Computed values

compound & case & theory & net Bader charge on N in the ground state [e] & change in N Bader charge relative to the perfect crystal [e] \\
\hline
gallium mononitride & calcium-fluorine pair (Ca$_{\mathrm{Ga}}$–F$_{\mathrm{N}}$), charge +1, atom: N with 3 Ga at 1.89 to 1.90 Å and 1 Ca at 2.21 Å, 2.2 Å from the defect & r²SCAN & -1.67 & -0.06 \\